Computed values

We ran r2SCAN shifted to the HSE06 gap on orthorhombic arsenic(V) oxide and found that its zero-frequency electronic refractive index is 1.81, its high-frequency dielectric constant is 3.27, its n at 589 nm is 1.84, its static electronic birefringence is 0.022, its Δn(589 nm) is 0.022 and its Abbe number is 41. We ran r2SCAN shifted to the HSE06 gap on Sr₃CaPtO₆ (R3̄c) and found that its zero-frequency electronic refractive index is 2.02, its high-frequency dielectric constant is 4.08, its n at 589 nm is 2.07, its static electronic birefringence is 0.052, its Δn(589 nm) is 0.058 and its Abbe number is 29. We ran r2SCAN+rVV10 shifted to the HSE06 gap on PdSnSe₄ (C2/m) and found that its zero-frequency electronic refractive index is 4.31, its high-frequency dielectric constant is 18.6, its n at 589 nm is 4.00, its static electronic birefringence is 0.307, its Δn(589 nm) is 0.758 and its photon energy at which the direct absorption coefficient reaches 1 μm⁻¹ is 0.93 eV. When Ba₂GdCl₇ (P2₁/c) is calculated with r2SCAN+rVV10 shifted to the HSE06 gap, the zero-frequency electronic refractive index is 1.74, the high-frequency dielectric constant is 3.04, the n at 589 nm is 1.76, the static electronic birefringence is 0.016, the Δn(589 nm) is 0.016 and the Abbe number is 55. When K₅TlBr₆ (C2/m) is calculated with r2SCAN+rVV10 shifted to the HSE06 gap, the zero-frequency electronic refractive index is 1.71, the high-frequency dielectric constant is 2.93, the n at 589 nm is 1.75, the static electronic birefringence is 0.000, the Δn(589 nm) is 0.001 and the Abbe number is 28. We ran r2SCAN shifted to the HSE06 gap with spin–orbit coupling on Cs2LaBiS4 (P2/m) and found that its zero-frequency electronic refractive index is 2.47, its high-frequency dielectric constant is 6.11, its n at 589 nm is 2.75, its static electronic birefringence is 0.180, its Δn(589 nm) is 0.297 and its photon energy at which the direct absorption coefficient reaches 1 μm⁻¹ is 2.46 eV. When Mg2TeI2 (R-3m) is calculated with r2SCAN+rVV10 shifted to the HSE06 gap, the zero-frequency electronic refractive index is 2.31, the high-frequency dielectric constant is 5.32, the n at 589 nm is 2.43, the static electronic birefringence is 0.056, the Δn(589 nm) is 0.086 and the photon energy at which the direct absorption coefficient reaches 1 μm⁻¹ is 3.16 eV. When Cs₂LaAcO₄ (P2/m) is calculated with r2SCAN shifted to the HSE06 gap, the zero-frequency electronic refractive index is 1.90, the high-frequency dielectric constant is 3.61, the n at 589 nm is 1.94, the static electronic birefringence is 0.053, the Δn(589 nm) is 0.058 and the Abbe number is 34. We ran r2SCAN shifted to the HSE06 gap on calcium disulfide (CaS₂) (I4/mcm) and found that its zero-frequency electronic refractive index is 2.35, its high-frequency dielectric constant is 5.51, its n at 589 nm is 2.46, its static electronic birefringence is 0.309, its Δn(589 nm) is 0.356 and its photon energy at which the direct absorption coefficient reaches 1 μm⁻¹ is 3.24 eV. When SrNpBr₆ (R3̄) is calculated with r2SCAN+rVV10 shifted to the HSE06 gap, the zero-frequency electronic refractive index is 1.88, the high-frequency dielectric constant is 3.52, the n at 589 nm is 1.93, the static electronic birefringence is 0.003, the Δn(589 nm) is 0.001 and the Abbe number is 19. We ran r2SCAN shifted to the HSE06 gap on BaTa2O6 (C2/m) and found that its zero-frequency electronic refractive index is 1.91, its high-frequency dielectric constant is 3.65, its n at 589 nm is 1.94, its static electronic birefringence is 0.131, its Δn(589 nm) is 0.139 and its Abbe number is 41. When BaCuF₅ (Imma) is calculated with r2SCAN shifted to the HSE06 gap, the zero-frequency electronic refractive index is 1.65, the high-frequency dielectric constant is 2.73, the n at 589 nm is 1.70, the static electronic birefringence is 0.106, the Δn(589 nm) is 0.140 and the Abbe number is 16. We ran r2SCAN+rVV10 shifted to the HSE06 gap on Cs₃La₂PuTe₆ (C2/m) and found that its zero-frequency electronic refractive index is 2.29, its high-frequency dielectric constant is 5.25, its n at 589 nm is 2.46, its static electronic birefringence is 0.121, its Δn(589 nm) is 0.189 and its photon energy at which the direct absorption coefficient reaches 1 μm⁻¹ is 2.44 eV. When CsMgUBr6 (P-31c) is calculated with r2SCAN+U shifted to the HSE06 gap, the zero-frequency electronic refractive index is 1.72, the high-frequency dielectric constant is 2.94, the n at 589 nm is 1.76, the static electronic birefringence is 0.024, the Δn(589 nm) is 0.033 and the Abbe number is 17. When GdIrH6 (R-3m) is calculated with r2SCAN shifted to the HSE06 gap, the zero-frequency electronic refractive index is 2.52, the high-frequency dielectric constant is 6.35, the n at 589 nm is 2.65, the static electronic birefringence is 0.054, the Δn(589 nm) is 0.066 and the Abbe number is 16. When C₁₄H₁₂N₂NiO₂ (P2₁/c) is calculated with r2SCAN+rVV10 shifted to the HSE06 gap, the zero-frequency electronic refractive index is 1.94, the high-frequency dielectric constant is 3.75, the n at 589 nm is 2.03, the static electronic birefringence is 0.624, the Δn(589 nm) is 0.739 and the Abbe number is 12. We ran r2SCAN+rVV10 shifted to the HSE06 gap on Ba₃InAs₃ (Pnma) and found that its zero-frequency electronic refractive index is 3.06, its high-frequency dielectric constant is 9.36, its n at 589 nm is 3.72, its static electronic birefringence is 0.108, its Δn(589 nm) is 0.238 and its photon energy at which the direct absorption coefficient reaches 1 μm⁻¹ is 1.27 eV. When LaCdAsO (P4/nmm) is calculated with r2SCAN shifted to the HSE06 gap, the zero-frequency electronic refractive index is 3.05, the high-frequency dielectric constant is 9.28, the n at 589 nm is 3.60, the static electronic birefringence is 0.066, the Δn(589 nm) is 0.258 and the photon energy at which the direct absorption coefficient reaches 1 μm⁻¹ is 1.90 eV. We ran r2SCAN+rVV10 shifted to the HSE06 gap on AgIn5Te8 (P-42m) and found that its zero-frequency electronic refractive index is 3.02, its high-frequency dielectric constant is 9.13, its n at 589 nm is 3.50, its static electronic birefringence is 0.048, its Δn(589 nm) is 0.300 and its photon energy at which the direct absorption coefficient reaches 1 μm⁻¹ is 1.19 eV. When RbPr₂CuS₄ (Cmcm) is calculated with r2SCAN+rVV10 shifted to the HSE06 gap, the zero-frequency electronic refractive index is 2.40, the high-frequency dielectric constant is 5.76, the n at 589 nm is 2.57, the static electronic birefringence is 0.149, the Δn(589 nm) is 0.222 and the photon energy at which the direct absorption coefficient reaches 1 μm⁻¹ is 2.91 eV. We ran r2SCAN shifted to the HSE06 gap with spin–orbit coupling on ordered Rb₀.₅K₀.₅TlTe (P3̄m1) and found that its zero-frequency electronic refractive index is 3.03, its high-frequency dielectric constant is 9.16, its n at 589 nm is 4.13, its static electronic birefringence is 0.125, its Δn(589 nm) is 0.224 and its photon energy at which the direct absorption coefficient reaches 1 μm⁻¹ is 1.47 eV. When Ba2Ga6O11 (Pnnm) is calculated with r2SCAN shifted to the HSE06 gap, the zero-frequency electronic refractive index is 1.81, the high-frequency dielectric constant is 3.27, the n at 589 nm is 1.84, the static electronic birefringence is 0.002, the Δn(589 nm) is 0.002 and the Abbe number is 44. When Gd3ReO7 (Cmcm) is calculated with r2SCAN shifted to the HSE06 gap, the zero-frequency electronic refractive index is 2.26, the high-frequency dielectric constant is 5.13, the n at 589 nm is 2.15, the static electronic birefringence is 0.083, the Δn(589 nm) is 0.691 and the photon energy at which the direct absorption coefficient reaches 1 μm⁻¹ is 1.74 eV. We ran r2SCAN+rVV10 shifted to the HSE06 gap on Cs2PuO5 (P4/mmm) and found that its zero-frequency electronic refractive index is 1.90, its high-frequency dielectric constant is 3.61, its n at 589 nm is 2.01, its static electronic birefringence is 0.043, its Δn(589 nm) is 0.120 and its photon energy at which the direct absorption coefficient reaches 1 μm⁻¹ is 2.36 eV.